Formula & Symmetry & Theory & Result \\
\hline
nickel lead germanide Ni9Pb2Ge & P-3m1 & r2SCAN & density 11.16 g/cm3; mean nearest-neighbor separation 2.521 Å; unit-cell edge length a 5.229 Å; c-axis length 6.382 Å; average distance between Ge and its 12 nearest neighbours 2.551 Å; average distance between Pb and its 12 nearest neighbours 2.645 Å \\
Ag-Au-Cu compound AgAu5Cu & Imm2 & r2SCAN & density 16.40 g/cm3; mean nearest-neighbor separation 2.810 Å; unit-cell edge length a 2.912 Å; b-axis length 3.914 Å; c-axis length 20.55 Å; average distance between Ag and its 12 nearest neighbours 2.902 Å \\
K2HfH4F2 & Amm2 & r2SCAN & density 4.387 g/cm3; mean nearest-neighbor separation 2.155 Å; unit-cell edge length a 3.270 Å; b-axis length 11.07 Å; c-axis length 6.247 Å; mean nearest-neighbour (NN) separation for hydrogen 2.012 Å \\
calcium hafnium tin nitride Ca3Hf2SnN6 & C2/m & r2SCAN & density 7.201 g/cm3; mean nearest-neighbor separation 2.288 Å; unit-cell edge length a 5.692 Å; b-axis length 9.856 Å; c-axis length 5.903 Å; cell angle beta (conventional cell) 108.8 ° \\